Computed values

[hybrid DFT (HSE06)] Mg₅HfAu₆ (P-1), neutral Mg monovacancy (V_Mg) (site 3 of 3), 24-atom cell, chemical potentials of the pure elements (remark: doubtful: it includes the strain energy of another functional's geometry): E_f = 1.84 eV
[DFT (r2SCAN)] In6AsSb5 (C2), neutral Sb vacancy (site 2 of 5), 36-atom cell, from the pure elements: E_f = 2.53 eV
[WC] BaCa₃Pd (I4mm), neutral Pd monovacancy (V_Pd), 25-atom cell, chemical potentials of the pure elements: E_f = 1.55 eV
[PET-OMat-S (machine-learned potential)] ZnBr2, neutral Zn-on-Br antisite in a sheet, 36-atom cell, Zn-rich: E_f = 1.48 eV
[optB88-vdW] Ca₂Pt₃AuGe₄ (P-4m2), neutral interstitial B atom (Bᵢ), 30-atom cell, chemical potentials of the pure elements (remark: doubtful: it includes the strain energy of another functional's geometry): E_f = 2.14 eV
[PET-MAD-S 1.6 (machine-learned potential)] La₂PoH₄ (R-3m), neutral Po monovacancy (V_Po), 49-atom cell, chemical potentials of the pure elements: E_f = 3.05 eV
[MS1] BaMg₄In₈ (C2/m), neutral Mg interstitial (Mgᵢ), 26-atom cell, chemical potentials of the pure elements (remark: doubtful: it includes the strain energy of another functional's geometry): E_f = 0.73 eV
[MACE-MPA-0 (machine-learned potential)] Cr₄NiGaS₈ (F-43m), neutral Ni-on-Cr antisite (Ni_Cr), 28-atom cell, chemical potentials of the pure elements: E_f = 1.11 eV
[DFT (LDA)] Mo₃Ni (Pm-3n), neutral Mo monovacancy (V_Mo), 32-atom supercell, Mo-rich conditions (remark: doubtful: it includes the strain energy of another functional's geometry): E_f = 3.18 eV
[rVV10] InGa₇Se₄S₄ (Pm), neutral Se monovacancy (V_Se) (site 2 of 4), 32-atom cell, chemical potentials of the pure elements: E_f = 2.58 eV
[DFT (r2SCAN)] BaAg₂F₈ (I422), neutral Ag monovacancy (V_Ag), 33-atom cell, chemical potentials of the pure elements: E_f = 7.08 eV
[r2SCAN+rVV10] Ti₂NbCo₃ (Imma), neutral Co-on-Ti antisite (Co_Ti) (12-fold site), 24-atom cell, chemical potentials of the pure elements: E_f = 0.24 eV
[hybrid DFT (HSE06)] ferric orthophosphate (P-1), neutral O monovacancy (V_O) (site 1 of 4), 36-atom cell, chemical potentials of the pure elements (remark: doubtful: it includes the strain energy of another functional's geometry): E_f = 4.32 eV
[PET-OMat-S+D3(BJ) (machine-learned potential)] In₆Ga₂Te₃Se₅ (P3m1), neutral In monovacancy (V_In) (site 4 of 6), 48-atom cell, chemical potentials of the pure elements: E_f = 1.58 eV
[PET-MAD-S 1.6 (machine-learned potential)] NbGeAs (P4/nmm), neutral Ge interstitial (Geᵢ), 24-atom cell, chemical potentials of the pure elements: E_f = 4.58 eV
[PET-OMat-S (machine-learned potential)] BiP (P2/m), neutral Bi vacancy, 32-atom cell, Bi-rich (remark: doubtful: it relaxed to a cell whose proportions differ from the given one's by over 8%): E_f = 1.17 eV